ordered KTa$_{0.5}$Nb$_{0.5}$O$_{3}$ (C2) was studied in HSE06@PBE, where its computed band gap equals 5.83 eV. Experiment gives KTa0.5Nb0.5O3 (alloy) a band gap of 3.6 eV.